Computed values

Rb3SeTaTe3 [#160] was studied in PET-OMat-S (machine-learned potential), where its volume equals 43.9 Å³/atom. C4Ge3Sn3 [#160] was studied in MS-PBEl, where its density of states within about 0.2 eV of the Fermi level equals 0.257 states/eV per atom. Within DFT-PBEsol, Cl4PbRb2 [#12] is found to have a mean electron effective mass of 0.76 m_e. Within DFT-HSE06, LiNaO6Ta2 [#146] (R3-ordered, unlike-pair fraction 50%) is found to have a formation energy of -2.61 eV/atom. CoMnNi2Pd2 [#10] was studied in AM05, where its theoretical band gap equals 0.00 eV. cubic BaO3Ti ((001) in-plane biaxial strain of -2.4%, no out-of-plane cell relaxation) was studied in DFT-r2SCAN, where its theoretical smallest direct gap equals 2.340 eV. Measurements on unstrained BaO3Ti (Pm-3m) find a band gap of 3.41 eV (thermal gap from high-temperature equilibrium conductivity (above 600 C), conductivity minimum vs PO2). PbSe6Sn4Zn [#12] was studied in DFT-HSE06, where its theoretical smallest direct gap equals 0.834 eV and its median energy of the optical transitions equals 2.642 eV. BaO3Pt [#194] was studied in OFR2, where its theoretical smallest direct gap equals 2.003 eV. Ag6Co2Ti3Zr5 [#107] (P = 10 GPa) was studied in DFT-PBEsol, where its density of states within about 0.4 eV of the Fermi level equals 1.013 states/eV per atom, its spin polarisation near the Fermi level equals 1.41 % and its largest spin moment on one atom equals 0.294 μB. Within r2SCAN+rVV10, C4F4N4SSe3Sn4 [#6] is found to have a lattice constant a of 7.684 Å, a lattice constant b of 4.302 Å, a lattice constant c of 12.18 Å, a density of 3.810 g/cm³, a mean distance to the nearest neighbour of 1.708 Å and a β of the conventional cell of 90.22 °. Within DFT-r2SCAN, Cs3MoO3H3 [R3] (+2% uniaxial strain along [1-100]) (remark: doubtful: the cell's symmetry or starting geometry may have kept it from a lower structure) is found to have a mean electron effective mass of 1.14 m_e. Within DFT-PBEsol, FeLaNTi2 [#123] (P = 3 GPa) is found to have a volume of 15.9 Å³/atom. Within vdW-DF-C09, F6HfLiRb [#149] (remark: without LO-TO splitting) is found to have a highest zone-center phonon frequency of 581 cm-1. Within DFT-r2SCAN, O6Sr2TaZr [#225] is found to have a volume of 13.7 Å³/atom. CoPtAl2 [P21] was studied in DFT-PBEsol, where its volume equals 13.2 Å³/atom. Within DFT-r2SCAN, Ca2O9Sc4Sr [#155] is found to have a formation energy of -3.58 eV/atom.